Y3PtAl3Si2 in P-62m, hexagonal by HISS → density of states within about 0.4 eV of the Fermi level 0.297 states/eV per atom